Crystal, Space group, Theory, Static ε_r
Nd₂Co(SO₄)₂(TeO₃)₂, P-1, r²SCAN+U and HSE06, 8.1
EuMoO4, I41/a, PBEsol+U, 10.7
TlGdSe₂, R-3m, r²SCAN+rVV10 and PBEsol, 21.9
Li₂CuO₂, C2/m, r²SCAN and HSE06, 7.6
BaCuScTeSe₂, Cmcm, r²SCAN and r²SCAN+rVV10, 20.2
BiGa3(BO3)4, R32, r2SCAN, 13.5
Sc₂IrO₆, P4₂/mnm, r²SCAN and HSE06, 26.2
CuZn₂TeO₆, P2₁/c, r²SCAN and HSE06, 15.0